{"formula": "monoclinic Rb3PmAc2Se6", "sg": "C2/m", "xc": "DFT-HSE06", "remark": "4f levels left out", "calculated least direct gap [eV]": 3.30}
{"formula": "monoclinic Na2Ce2USe6", "sg": "C2/m", "xc": "DFT-HSE06", "calculated least direct gap [eV]": 2.57}
{"formula": "monoclinic Li2Sc2HfS6", "sg": "C2/m", "xc": "DFT-HSE06", "calculated least direct gap [eV]": 2.92, "calculated band gap with spin-orbit coupling [eV]": 2.30, "calculated least direct gap with spin-orbit coupling [eV]": 2.91}
{"formula": "trigonal PbTmInBr6", "sg": "P-31c", "xc": "DFT-HSE06", "remark": "4f levels left out", "calculated least direct gap [eV]": 3.78}
{"formula": "BaSrHfZrO6", "sg": "F-43m", "xc": "DFT-r2SCAN", "calculated least direct gap [eV]": 4.02, "calculated band gap with spin-orbit coupling [eV]": 3.97}
{"formula": "monoclinic C18H30Ni2O24Zn", "sg": "C2", "xc": "DFT-HSE06", "calculated least direct gap [eV]": 4.52}
{"formula": "orthorhombic Er2B2O5Cl2", "sg": "Pbam", "xc": "DFT-r2SCAN", "remark": "4f levels left out", "calculated least direct gap [eV]": 5.70}
{"formula": "ZnIn2Po4", "sg": "I-4", "xc": "DFT-HSE06", "calculated least direct gap [eV]": 0.60, "calculated band gap with spin-orbit coupling [eV]": 0.00}